Relaxed structures from a DFT study of these cases:
- Fe on Ga's site with added H near the interface of Al2O3 on GaN(0001)
- Fe on Ga's site near the interface of Al2O3 on GaN(0001)

They can include metastable forms and reference structures, such as a clean host or a free molecule. Learned potentials proposed many of the starting structures, and made any amorphous part.

A periodic cell (Al52FeGa74H5N75O79, charge +3, net moment 3 μB), relaxed in r2SCAN:
286
Lattice="11.4785 0 0 -0.4415 11.47 0 -0.3313 -0.3754 23.6772" pbc="T T T"
N 7.861 5.504 0.047
N 0.796 10.087 0.032
N 8.737 2.462 0.104
N 2.528 4.011 0.089
N 10.946 4.799 0.111
N 6.551 0.171 0.224
N 0.344 1.697 0.21
N 4.755 6.274 0.164
N 1.689 7.076 0.242
N 6.968 8.559 0.159
N 3.913 9.364 0.181
N 10.044 7.84 0.302
N 9.155 10.893 0.282
Ga 5.183 1.49 0.63
Ga 2.169 2.204 0.685
Ga 10.464 3.028 0.735
Ga 7.359 3.746 0.659
Ga 4.332 4.478 0.715
Ga 2.549 10.615 0.704
Ga 8.306 0.738 0.838
Ga 1.214 5.263 0.759
Ga 9.572 6.013 0.794
Ga 6.56 6.757 0.763
Ga 3.487 7.576 0.802
Ga 0.341 8.36 0.818
Ga 5.674 9.831 0.813
Ga 10.965 11.331 0.762
Ga 8.685 9.091 0.88
N 5.225 1.451 2.638
N 2.122 2.216 2.749
N 10.488 2.997 2.701
N 7.402 3.74 2.678
N 4.339 4.51 2.69
N 1.212 5.3 2.718
N 6.54 6.798 2.737
N 2.546 10.602 2.685
N 10.95 11.367 2.72
N 8.303 0.7 2.78
N 9.616 6.027 2.762
N 3.44 7.563 2.758
N 0.354 8.341 2.77
N 8.728 9.097 2.82
N 5.653 9.862 2.765
Ga 3.502 0.89 3.228
Ga 0.286 1.692 3.258
Ga 5.653 3.225 3.313
Ga 2.575 4.076 3.253
Ga 4.78 6.288 3.345
Ga 6.529 0.187 3.355
Ga 8.721 2.497 3.36
Ga 10.94 4.763 3.372
Ga 7.845 5.508 3.353
Ga 1.673 7.066 3.38
Ga 10.062 7.81 3.381
Ga 6.96 8.574 3.397
Ga 3.881 9.35 3.353
Ga 0.799 10.118 3.362
Ga 9.179 10.884 3.385
N 3.471 0.909 5.243
N 6.53 0.186 5.319
N 0.336 1.697 5.279
Ga 2.143 2.228 5.269
N 8.752 2.474 5.331
N 5.647 3.228 5.29
N 2.558 4.05 5.261
N 10.95 4.749 5.343
N 7.856 5.522 5.319
N 4.764 6.298 5.312
N 3.864 9.362 5.33
N 0.789 10.121 5.329
N 1.659 7.058 5.359
N 10.076 7.816 5.365
N 6.97 8.595 5.353
N 9.203 10.888 5.359
Ga 5.21 1.457 5.937
Ga 7.414 3.743 5.948
Ga 4.335 4.508 5.919
Ga 6.537 6.799 5.947
Ga 3.439 7.564 5.946
Ga 5.639 9.876 5.949
Ga 2.543 10.632 5.925
Ga -0.072 -0.076 5.952
Ga 8.297 0.689 5.955
Ga 10.51 2.975 5.98
Ga 1.215 5.273 5.986
Ga 9.614 6.024 5.966
Ga 0.352 8.347 5.958
Ga 8.743 9.094 5.97
H 1.863 2.14 7.201
N 8.309 0.657 7.918
N 5.157 1.433 7.89
N 7.41 3.731 7.904
N 4.304 4.505 7.866
N 9.62 6.018 7.924
N 6.541 6.81 7.896
N 3.416 7.566 7.901
N 8.759 9.081 7.927
N 5.602 9.884 7.904
N 2.44 10.627 7.924
N -0.006 -0.125 7.961
N 10.524 2.928 7.952
N 1.207 5.273 7.963
N 0.366 8.395 8.015
N 2.06 2.204 8.191
Ga 5.629 3.231 8.514
Ga 4.777 6.292 8.499
Ga 6.957 8.606 8.527
Ga 6.512 0.194 8.565
Ga 3.45 0.923 8.64
Ga 8.725 2.448 8.558
Ga 2.584 4.042 8.599
Ga 10.901 4.74 8.61
Ga 7.838 5.521 8.572
Ga 1.7 7.041 8.621
Ga 10.021 7.775 8.631
Ga 3.859 9.328 8.552
Fe 0.78 10.09 8.633
Ga 9.17 10.845 8.598
Ga 0.274 1.667 8.763
N 5.62 3.241 10.432
N 4.774 6.311 10.415
N 6.974 8.664 10.45
N 6.481 0.244 10.502
N 8.737 2.439 10.489
N 2.602 3.971 10.536
N 7.805 5.524 10.527
N 3.841 9.36 10.472
N 0.777 9.953 10.474
N 9.21 10.866 10.524
N 3.394 0.905 10.561
N 10.871 4.729 10.573
N 1.693 7.012 10.577
N 10.05 7.735 10.558
N 0.322 1.612 10.697
Ga 7.382 3.71 11.063
Ga 4.384 4.551 11.103
Ga 1.216 5.196 11.051
Ga 6.502 6.861 11.094
Ga 3.49 7.572 11.115
Ga 8.748 9.093 11.128
Ga 5.629 9.922 11.089
Ga 8.264 0.666 11.198
Ga 5.156 1.516 11.197
Ga 2.127 2.206 11.246
Ga 10.447 2.932 11.21
Ga 2.57 10.597 11.225
Ga 9.516 5.996 11.317
Ga 0.308 8.165 11.301
Ga -0.568 11.278 11.339
H 8.327 0.548 12.724
O 6.578 7.403 12.84
O 7.31 3.339 12.87
O 4.797 4.782 12.924
O 1.101 5.015 12.864
O 3.883 7.515 12.898
O 9.075 8.941 12.934
O 5.294 10.025 12.882
O 4.765 1.932 12.952
O -0.216 10.644 13.044
O 1.831 2.44 13.054
O 10.385 3.004 13.112
O 2.527 10.793 13.068
O 9.029 6.118 13.152
O 0.225 7.814 13.169
Al 8.128 7.66 13.697
Al 5.605 3.296 13.768
Al 0.508 3.583 13.835
Al 5.288 8.416 13.834
Al 8.704 2.909 13.927
Al 4.054 6.073 13.929
Al 0.857 6.36 13.984
Al 4.126 10.941 13.98
Al 10.558 9.152 14.12
Al 1.135 11.097 14.327
Al 2.865 2.368 14.521
O 8.664 1.32 14.745
O 2.458 6.177 14.764
O -0.269 5.207 14.854
Al 9.354 5.735 14.946
O 6.963 8.64 14.858
O 5.563 0.488 15.02
O 4.135 3.574 14.991
O 4.244 9.449 14.986
O 5.089 6.881 15.071
O 9.655 7.628 15.105
O 3.093 0.676 15.155
O 0.428 0.751 15.171
O 6.684 2.979 15.22
O 8.978 4.027 15.205
O 0.693 9.572 15.219
O 9.444 10.251 15.207
Al 10.151 0.507 15.39
O 1.394 3.106 15.362
Al 7.05 1.176 15.61
O 7.537 5.963 15.652
Al 7.962 9.656 15.951
Al 6.505 7.335 16.146
Al 7.459 4.237 16.3
Al 4.541 0.843 16.52
Al 2.457 6.512 16.505
O 7.278 11.113 16.578
Al 0.64 1.997 16.651
Al 4.332 3.96 16.724
Al -0.129 5.122 16.665
Al 4.087 9.181 16.68
O 10.341 1.503 16.826
O 0.748 6.612 16.813
O 2.625 8.224 16.849
Al 0.965 9.012 16.885
O 9.744 5.839 16.966
Al 9.606 7.62 17.053
O 7.963 8.284 17.086
O 6.168 1.461 17.221
O 3.808 2.355 17.259
O 5.911 4.534 17.354
O 3.204 5.203 17.413
O 5.336 8.07 17.363
O 10.744 8.92 17.436
O 0.066 3.609 17.517
O 3.995 10.771 17.48
O 8.502 3.838 17.782
Al 9.54 2.468 18.039
Al 7.151 0.379 18.101
O 1.532 1.398 18.117
O 1.546 9.833 18.458
Al 9.054 5.37 18.713
O 8.502 1.196 18.771
Al 3.274 2.309 18.947
O 9.688 7.221 19.008
Al 5.073 7.684 19.076
Al 10.277 9.335 19.117
Al 1.543 -0.034 19.192
Al 5.881 4.642 19.185
O 5.914 10.803 19.268
O -0.622 11.043 19.301
Al 0.314 3.486 19.392
O 2.139 3.674 19.38
Al 2.92 5.324 19.379
O 4.638 6.016 19.42
O 1.654 6.644 19.435
O 3.75 8.823 19.447
O 8.689 10.137 19.379
Al 4.104 10.662 19.38
O 10.57 2.215 19.491
O 10.697 4.968 19.475
O 3.393 0.603 19.61
Al 1.942 8.448 19.648
Al 9.875 0.519 19.691
O 4.798 3.271 19.654
O 7.519 5.217 19.705
Al -0.207 6.682 19.834
O 6.506 8.095 19.943
Al 7.118 9.689 19.871
O 0.106 8.515 20.085
O 1.581 -0.286 21.14
O 6.723 2.074 21.337
O 0.529 3.623 21.324
O 3.033 5.152 21.311
O 3.982 10.632 21.342
O 9.335 0.643 21.423
Al 5.235 2.938 21.521
O 5.799 4.767 21.534
O 2.037 8.639 21.474
O 3.409 2.289 21.569
O 8.949 3.862 21.578
Al 7.593 5.135 21.634
O 10.786 6.333 21.573
O 7.237 9.763 21.645
Al 3.163 0.463 21.661
O 8.02 6.92 21.737
O 4.837 7.644 21.747
Al 2.234 3.645 21.849
O 10.026 9.268 21.755
Al 0.473 9.586 21.75
Al 8.339 2.136 21.884
Al 10.596 4.529 21.892
Al 6.634 8.072 21.884
Al 4.479 5.901 21.97
Al 3.667 9.001 21.992
Al 9.623 7.534 22.146
Al 8.762 10.483 22.132
H 6.265 -0.246 22.879
H 0.007 1.308 22.864
H 1.36 6.743 22.899
N 5.271 2.87 23.644
N 3.094 0.518 23.668

A periodic cell (Al52FeGa74H5N75O79, charge +1, net moment 5 μB), relaxed in r2SCAN:
286
Lattice="11.4785 0 0 -0.4415 11.47 0 -0.3313 -0.3754 23.6772" pbc="T T T"
N 7.864 5.501 0.036
N 0.796 10.085 0.023
N 8.74 2.458 0.097
N 2.53 4.007 0.085
N 10.95 4.794 0.102
N 6.969 8.556 0.147
N 6.551 0.17 0.216
N 0.344 1.692 0.199
N 4.758 6.271 0.154
N 1.691 7.072 0.234
N 3.915 9.363 0.177
N 10.048 7.837 0.29
N 9.157 10.889 0.275
Ga 5.182 1.486 0.638
Ga 2.168 2.198 0.693
Ga 10.469 3.022 0.738
Ga 7.362 3.742 0.662
Ga 4.332 4.476 0.719
Ga 2.548 10.613 0.713
Ga 8.308 0.735 0.84
Ga 1.216 5.259 0.763
Ga 9.577 6.009 0.792
Ga 6.562 6.754 0.762
Ga 3.489 7.573 0.802
Ga 0.344 8.358 0.822
Ga 5.677 9.829 0.816
Ga 10.967 11.328 0.77
Ga 8.687 9.086 0.879
N 5.222 1.446 2.633
N 2.123 2.208 2.721
N 10.492 2.989 2.696
N 7.404 3.734 2.669
N 4.339 4.504 2.684
N 1.216 5.289 2.711
N 9.618 6.019 2.747
N 6.542 6.793 2.726
N 3.444 7.559 2.745
N 2.545 10.599 2.682
N 10.954 11.362 2.718
N 8.302 0.696 2.772
N 0.357 8.338 2.761
N 8.729 9.093 2.804
N 5.656 9.858 2.757
Ga 3.496 0.887 3.244
Ga 0.296 1.686 3.275
Ga 5.654 3.219 3.319
Ga 2.573 4.058 3.261
Ga 4.78 6.285 3.349
Ga 6.529 0.182 3.361
Ga 8.725 2.49 3.366
Ga 10.943 4.758 3.376
Ga 7.847 5.503 3.355
Ga 1.677 7.06 3.383
Ga 10.062 7.805 3.384
Ga 6.964 8.571 3.401
Ga 3.882 9.347 3.361
Ga 0.8 10.113 3.393
Ga 9.181 10.879 3.393
N 3.473 0.904 5.238
N 6.528 0.182 5.314
N 0.34 1.691 5.276
Ga 2.147 2.217 5.33
N 8.755 2.469 5.327
N 5.649 3.222 5.285
N 2.563 4.037 5.256
N 10.952 4.744 5.336
N 7.856 5.515 5.31
N 4.768 6.291 5.306
N 1.67 7.043 5.334
N 10.068 7.806 5.336
N 6.973 8.589 5.344
N 3.873 9.354 5.315
N 0.79 10.112 5.341
N 9.197 10.884 5.344
Ga 4.339 4.505 5.924
Ga 6.54 6.796 5.95
Ga 3.439 7.564 5.95
Ga -0.081 -0.088 6
Ga 8.298 0.68 5.966
Ga 5.209 1.45 5.951
Ga 10.514 2.97 5.992
Ga 7.417 3.738 5.952
Ga 1.22 5.271 5.989
Ga 9.615 6.024 5.968
Ga 0.347 8.319 5.985
Ga 8.752 9.09 5.974
Ga 5.641 9.867 5.959
Ga 2.551 10.616 5.97
H 1.826 2.077 7.223
N 8.289 0.666 7.917
N 5.165 1.448 7.895
N 7.409 3.735 7.901
N 4.306 4.503 7.866
N 9.609 6.011 7.918
N 6.542 6.807 7.893
N 3.426 7.567 7.898
N 0.345 8.3 7.936
N 8.766 9.082 7.923
N 5.633 9.876 7.905
N 2.548 10.633 7.912
N -0.089 -0.077 7.952
N 10.522 2.943 7.954
N 1.219 5.252 7.956
N 2.061 2.183 8.203
Ga 5.633 3.231 8.514
Ga 4.772 6.298 8.493
Ga 6.978 8.61 8.519
Ga 3.867 9.351 8.545
Ga 6.512 0.196 8.56
Ga 3.459 0.887 8.644
Ga 8.726 2.45 8.552
Ga 2.579 4.022 8.59
Ga 10.903 4.744 8.597
Ga 7.843 5.523 8.564
Ga 1.678 7.057 8.585
Ga 10.064 7.781 8.594
Fe 0.788 10.082 8.632
Ga 9.182 10.865 8.587
Ga 0.252 1.639 8.764
N 5.629 3.25 10.435
N 4.78 6.315 10.412
N 6.987 8.662 10.448
N 6.486 0.246 10.504
N 8.738 2.449 10.488
N 2.602 3.975 10.534
N 7.814 5.529 10.523
N 10.069 7.747 10.545
N 3.851 9.37 10.483
N 9.215 10.88 10.531
N 3.405 0.914 10.578
N 10.876 4.737 10.567
N 1.696 7.023 10.563
N 0.8 10.011 10.604
N 0.322 1.625 10.71
Ga 1.221 5.216 11.029
Ga 7.39 3.718 11.06
Ga 4.383 4.556 11.09
Ga 6.51 6.866 11.078
Ga 3.49 7.581 11.095
Ga 8.77 9.102 11.102
Ga 5.632 9.918 11.067
Ga 8.277 0.663 11.187
Ga 5.157 1.517 11.192
Ga 2.125 2.207 11.242
Ga 10.456 2.936 11.192
Ga 2.539 10.597 11.239
Ga 9.531 6.018 11.288
Ga 0.336 8.227 11.272
Ga -0.525 11.253 11.344
H 8.308 0.603 12.719
O 6.585 7.389 12.837
O 7.318 3.374 12.881
O 4.78 4.784 12.924
O 1.099 5.035 12.854
O 3.881 7.506 12.893
O 9.077 8.963 12.928
O 5.332 9.997 12.88
O 4.799 1.942 12.955
O 1.836 2.465 13.07
O 10.386 3.016 13.111
O 9.034 6.131 13.142
O -0.254 10.708 13.125
O 2.556 10.833 13.114
O 0.225 7.853 13.174
Al 8.14 7.675 13.672
Al 5.606 3.315 13.757
Al 0.504 3.603 13.818
Al 5.297 8.384 13.815
Al 8.714 2.909 13.912
Al 4.029 6.068 13.928
Al 4.171 10.895 13.95
Al 0.84 6.385 13.958
Al 10.567 9.198 14.093
Al 1.135 11.141 14.332
Al 2.838 2.41 14.555
O 8.653 1.329 14.759
O -0.288 5.236 14.84
O 2.431 6.2 14.773
Al 9.341 5.739 14.925
O 6.967 8.625 14.859
O 5.535 0.474 15.018
O 4.121 3.607 15.002
O 4.254 9.421 14.98
O 5.086 6.861 15.067
O 9.653 7.627 15.109
O 0.42 0.788 15.194
O 3.042 0.75 15.233
O 6.66 2.982 15.231
O 8.979 4.022 15.205
O 0.714 9.622 15.246
O 9.44 10.247 15.231
Al 10.144 0.504 15.382
O 1.356 3.156 15.382
Al 7.024 1.175 15.6
O 7.532 5.949 15.657
Al 7.955 9.646 15.954
Al 6.502 7.322 16.134
Al 7.461 4.229 16.301
Al 4.499 0.846 16.506
Al 2.425 6.499 16.519
Al -0.156 5.075 16.644
O 7.249 11.1 16.57
Al 0.62 1.983 16.651
Al 4.343 3.971 16.733
Al 4.074 9.165 16.67
O 10.321 1.453 16.852
O 0.746 6.514 16.902
O 2.593 8.222 16.861
Al 0.978 9.097 16.901
O 9.732 5.833 16.976
Al 9.62 7.618 17.029
O 7.969 8.276 17.091
O 6.143 1.451 17.213
O 3.808 2.375 17.278
O 5.92 4.535 17.372
O 3.226 5.218 17.425
O 5.329 8.059 17.356
O 10.768 8.907 17.444
O -0.01 3.568 17.525
O 3.977 10.76 17.466
O 8.498 3.829 17.787
Al 9.549 2.466 18.039
Al 7.138 0.379 18.088
O 1.51 1.408 18.135
O 1.559 9.862 18.481
Al 9.057 5.37 18.707
O 8.486 1.196 18.77
Al 3.281 2.322 18.961
O 9.698 7.231 19.017
Al 5.073 7.682 19.069
Al 10.266 9.308 19.124
Al 1.529 -0.018 19.213
Al 5.888 4.644 19.2
O 5.902 10.801 19.258
O -0.631 11.025 19.313
Al 0.306 3.47 19.393
O 2.13 3.683 19.362
Al 2.924 5.324 19.377
O 4.644 6.017 19.435
O 3.75 8.819 19.437
O 8.679 10.13 19.36
Al 4.09 10.661 19.363
O 10.558 2.202 19.511
O 10.698 4.961 19.481
O 1.671 6.647 19.462
O 3.392 0.61 19.608
Al 9.859 0.504 19.68
O 4.798 3.277 19.666
O 7.528 5.22 19.708
Al 1.946 8.451 19.651
Al -0.194 6.675 19.823
O 6.505 8.095 19.936
Al 7.109 9.691 19.863
O 0.117 8.513 20.084
O 1.578 -0.275 21.143
O 6.726 2.077 21.331
O 0.534 3.615 21.32
O 3.038 5.141 21.309
O 3.979 10.631 21.331
O 9.323 0.633 21.414
Al 5.238 2.939 21.535
O 5.805 4.769 21.527
O 2.042 8.652 21.472
O 3.405 2.289 21.561
O 8.953 3.858 21.574
Al 7.6 5.135 21.642
O 10.793 6.331 21.566
O 7.234 9.763 21.635
Al 3.165 0.463 21.668
O 8.023 6.921 21.728
O 4.836 7.646 21.739
O 10.022 9.265 21.737
Al 0.474 9.59 21.751
Al 8.342 2.132 21.881
Al 2.234 3.644 21.86
Al 10.601 4.527 21.887
Al 6.635 8.071 21.882
Al 4.481 5.901 21.964
Al 3.671 9.006 21.997
Al 9.629 7.53 22.139
Al 8.76 10.479 22.132
H 6.265 -0.245 22.873
H 0.006 1.299 22.854
H 1.357 6.737 22.892
N 5.271 2.868 23.635
N 3.096 0.514 23.659

A periodic cell (Al52FeGa74H5N75O79, charge +2, net moment 2 μB), relaxed in r2SCAN:
286
Lattice="11.4785 0 0 -0.4415 11.47 0 -0.3313 -0.3754 23.6772" pbc="T T T"
N 7.859 5.504 0.042
N 0.793 10.088 0.025
N 8.735 2.462 0.099
N 2.526 4.011 0.091
N 10.945 4.799 0.106
N 6.546 0.172 0.221
N 0.341 1.697 0.205
N 4.753 6.275 0.16
N 1.688 7.076 0.238
N 6.964 8.559 0.153
N 3.911 9.365 0.18
N 10.043 7.839 0.293
N 9.151 10.892 0.277
Ga 5.178 1.49 0.637
Ga 2.166 2.202 0.691
Ga 10.462 3.028 0.733
Ga 7.357 3.746 0.66
Ga 4.329 4.479 0.719
Ga 2.545 10.616 0.708
Ga 8.302 0.738 0.836
Ga 1.211 5.264 0.763
Ga 9.571 6.014 0.793
Ga 6.557 6.757 0.764
Ga 3.485 7.577 0.806
Ga 0.339 8.36 0.818
Ga 5.671 9.831 0.817
Ga 10.962 11.33 0.762
Ga 8.682 9.088 0.878
N 5.216 1.451 2.64
N 2.119 2.214 2.738
N 10.484 2.998 2.694
N 7.398 3.739 2.674
N 4.335 4.51 2.689
N 1.21 5.299 2.716
N 6.536 6.797 2.733
N 2.542 10.604 2.682
N 10.946 11.366 2.714
N 8.295 0.7 2.773
N 9.612 6.026 2.755
N 3.437 7.565 2.756
N 0.35 8.34 2.762
N 8.723 9.094 2.81
N 5.648 9.862 2.765
Ga 3.494 0.888 3.241
Ga 0.284 1.692 3.258
Ga 5.649 3.224 3.318
Ga 2.57 4.072 3.257
Ga 4.776 6.29 3.35
Ga 6.524 0.187 3.359
Ga 8.718 2.495 3.36
Ga 10.937 4.764 3.373
Ga 7.842 5.508 3.354
Ga 1.668 7.068 3.387
Ga 10.059 7.81 3.384
Ga 6.957 8.574 3.4
Ga 3.874 9.353 3.364
Ga 0.795 10.116 3.369
Ga 9.172 10.882 3.381
N 6.522 0.186 5.318
N 3.46 0.906 5.253
N 0.328 1.699 5.263
Ga 2.134 2.227 5.288
N 8.749 2.473 5.327
N 5.642 3.225 5.291
N 2.555 4.048 5.26
N 10.947 4.75 5.339
N 7.853 5.521 5.316
N 4.76 6.298 5.312
N 6.963 8.595 5.35
N 3.856 9.367 5.334
N 0.783 10.119 5.322
N 9.189 10.886 5.341
N 1.656 7.059 5.352
N 10.072 7.816 5.352
Ga -0.084 -0.079 5.945
Ga 5.201 1.454 5.947
Ga 7.412 3.742 5.949
Ga 4.332 4.509 5.923
Ga 6.534 6.8 5.949
Ga 8.293 0.685 5.955
Ga 10.508 2.974 5.979
Ga 1.213 5.279 5.988
Ga 9.612 6.029 5.966
Ga 3.432 7.568 5.952
Ga 0.345 8.348 5.985
Ga 8.742 9.092 5.968
Ga 5.632 9.874 5.957
Ga 2.524 10.624 5.961
H 1.899 2.107 7.208
N -0.024 -0.124 7.91
N 8.306 0.659 7.914
N 5.155 1.433 7.898
N 10.528 2.929 7.948
N 7.412 3.732 7.902
N 4.305 4.506 7.867
N 9.622 6.022 7.922
N 6.54 6.81 7.895
N 3.416 7.57 7.904
N 8.755 9.081 7.921
N 5.602 9.884 7.909
N 1.21 5.281 7.962
N 0.351 8.409 7.987
N 2.443 10.625 7.956
N 2.067 2.202 8.201
Ga 5.63 3.23 8.514
Ga 4.773 6.298 8.497
Ga 6.961 8.61 8.522
Ga 6.515 0.193 8.566
Ga 8.728 2.448 8.552
Ga 2.581 4.045 8.597
Ga 10.905 4.742 8.604
Ga 7.843 5.525 8.566
Ga 1.68 7.075 8.607
Ga 10.045 7.79 8.617
Ga 3.848 9.34 8.561
Ga 9.181 10.849 8.58
Ga 3.451 0.908 8.662
Ga 0.275 1.648 8.748
Fe 0.754 10.132 8.66
N 5.632 3.243 10.433
N 4.785 6.31 10.414
N 6.992 8.66 10.448
N 6.496 0.242 10.507
N 8.745 2.44 10.485
N 2.609 3.97 10.537
N 7.819 5.525 10.523
N 3.861 9.36 10.486
N 0.84 9.957 10.537
N 9.234 10.867 10.514
N 3.41 0.905 10.585
N 10.88 4.727 10.569
N 1.704 7.01 10.571
N 10.075 7.74 10.556
N 0.335 1.61 10.69
Ga 1.225 5.202 11.04
Ga 7.394 3.711 11.06
Ga 4.391 4.551 11.097
Ga 6.515 6.86 11.084
Ga 3.499 7.57 11.108
Ga 8.772 9.095 11.112
Ga 5.644 9.915 11.079
Ga 8.289 0.658 11.186
Ga 5.168 1.515 11.2
Ga 2.136 2.204 11.249
Ga 10.461 2.925 11.194
Ga 2.572 10.587 11.247
Ga 9.533 6.005 11.302
Ga 0.343 8.189 11.293
Ga -0.52 11.252 11.323
H 8.347 0.564 12.715
O 6.59 7.391 12.837
O 7.319 3.355 12.874
O 4.794 4.783 12.923
O 1.104 5.022 12.859
O 3.886 7.503 12.9
O 9.083 8.952 12.929
O 5.328 10 12.883
O 4.791 1.942 12.954
O 1.835 2.451 13.065
O 10.389 3.005 13.105
O 9.038 6.122 13.145
O -0.215 10.665 13.068
O 2.558 10.814 13.103
O 0.233 7.83 13.177
Al 8.143 7.666 13.683
Al 5.609 3.309 13.763
Al 0.505 3.591 13.826
Al 5.302 8.386 13.825
Al 8.715 2.906 13.914
Al 4.042 6.062 13.934
Al 0.85 6.367 13.974
Al 4.167 10.899 13.964
Al 10.572 9.175 14.102
Al 1.142 11.127 14.328
Al 2.848 2.395 14.547
O 8.654 1.323 14.748
O -0.281 5.215 14.844
O 2.445 6.187 14.773
Al 9.347 5.733 14.935
O 6.971 8.626 14.858
O 5.543 0.478 15.018
O 4.125 3.6 14.996
O 4.258 9.423 14.985
O 5.094 6.862 15.068
O 9.66 7.625 15.106
O 3.054 0.724 15.21
O 0.415 0.774 15.167
O 6.668 2.981 15.227
O 8.981 4.018 15.204
O 0.706 9.608 15.233
O 9.445 10.246 15.213
Al 10.142 0.503 15.382
O 1.369 3.135 15.376
Al 7.032 1.174 15.604
O 7.538 5.95 15.652
Al 7.962 9.647 15.951
Al 6.509 7.323 16.141
Al 7.462 4.229 16.302
Al 4.512 0.842 16.512
Al 2.434 6.501 16.519
Al 0.626 1.98 16.646
O 7.264 11.103 16.57
Al 4.341 3.968 16.73
Al -0.148 5.082 16.652
Al 4.079 9.166 16.677
O 10.33 1.461 16.841
O 0.745 6.538 16.87
O 2.6 8.222 16.854
Al 0.975 9.078 16.895
O 9.736 5.831 16.969
Al 9.621 7.615 17.038
O 7.972 8.276 17.087
O 6.152 1.45 17.215
O 3.809 2.368 17.269
O 5.919 4.535 17.366
O 3.22 5.212 17.423
O 5.333 8.058 17.359
O 10.762 8.913 17.439
O 0.007 3.572 17.522
O 3.982 10.761 17.47
O 8.501 3.83 17.785
Al 9.554 2.466 18.037
Al 7.146 0.377 18.092
O 1.52 1.398 18.12
O 1.555 9.854 18.473
Al 9.055 5.367 18.708
O 8.495 1.196 18.768
Al 3.278 2.318 18.953
O 9.697 7.226 19.009
Al 5.073 7.682 19.073
Al 10.269 9.317 19.12
Al 1.533 -0.022 19.206
Al 5.885 4.643 19.195
O 5.906 10.802 19.26
O -0.629 11.03 19.309
Al 0.308 3.475 19.395
O 2.13 3.678 19.366
Al 2.922 5.322 19.38
O 4.641 6.016 19.432
O 3.749 8.821 19.439
O 8.681 10.131 19.366
Al 4.095 10.662 19.368
O 10.565 2.203 19.506
O 10.698 4.963 19.477
O 1.665 6.646 19.452
O 3.392 0.609 19.609
Al 1.944 8.45 19.649
Al 9.864 0.509 19.685
O 4.795 3.276 19.661
O 7.525 5.219 19.706
Al -0.198 6.677 19.826
O 6.504 8.095 19.94
Al 7.111 9.69 19.866
O 0.112 8.514 20.083
O 1.578 -0.277 21.142
O 6.721 2.077 21.334
O 0.531 3.619 21.324
O 3.034 5.144 21.311
O 3.979 10.632 21.335
O 9.324 0.637 21.417
Al 5.234 2.941 21.53
O 5.801 4.769 21.532
O 2.039 8.649 21.473
O 3.404 2.29 21.567
O 8.95 3.861 21.576
Al 7.595 5.136 21.639
O 10.788 6.333 21.567
O 7.231 9.764 21.639
Al 3.163 0.464 21.664
O 8.019 6.922 21.732
O 4.834 7.647 21.743
O 10.021 9.268 21.743
Al 0.471 9.59 21.748
Al 8.337 2.135 21.881
Al 2.232 3.645 21.86
Al 10.597 4.53 21.889
Al 6.632 8.072 21.884
Al 4.478 5.902 21.967
Al 3.668 9.005 21.996
Al 9.624 7.533 22.14
Al 8.757 10.481 22.131
H 6.257 -0.245 22.877
H 0.007 1.308 22.858
H 1.359 6.741 22.895
N 5.268 2.87 23.641
N 3.092 0.517 23.664
